Computed values

## Sn$_{3}$Cl$_{8}$ (P2$_{1}$/c)
r²SCAN+rVV10 results
mean distance from Sn to its 3 nearest neighbours: 2.574 Å

## CaRuBN (P4/nmm)
HSE06 results
remark: doubtful: it includes the strain energy of another functional's geometry
formation energy: -0.67 eV/atom

## Ga2AlAs3 (C2), (100) surface, 12.0 Å film
r2SCAN results
theoretical smallest direct gap: 1.314 eV

## Ti$_{5}$NbC$_{3}$ (C2/m)
PBEsol results
density of states within about 0.4 eV of the Fermi level: 0.623 states/eV per atom

## Mn$_{3}$Co (I4/mmm)
MACE-MPA-0 (machine-learned potential) results
lowest optical phonon at the zone centre (negative if imaginary): 105.8 cm⁻¹

## TiVO$_{4}$ (P2$_{1}$/m)
PBEsol results
remark: without LO-TO splitting
highest zone-center phonon: 925 cm-1

## Rb$_{4}$KF$_{5}$ (I4/mmm), (100)-oriented surface, 5.9 Å thick
HSE06 results
theoretical band gap: 5.73 eV

## BaSi$_{2}$ (P6/mmm), Pd substitutional on Si, 1 in every 24 substituted
MACE-MPA-0 (machine-learned potential) results
substitution energy: -1.89 eV